Calculations on p-type conduction in Ba2GaO6Ta (space group Fm-3m, cubic) with r²SCAN with spin–orbit coupling yield a thermoelectric power (TEP) at 300 K with doping of 1e+18 per cubic centimetre of 745 uV/K, a thermoelectric power (TEP) at 300 K with doping of 1e+19 per cubic centimetre of 547 uV/K, a thermoelectric power (TEP) at 300 K with doping of 1e+20 per cubic centimetre of 351 uV/K and a thermoelectric power (TEP) at 300 K with doping of 1e+21 per cubic centimetre of 165 uV/K.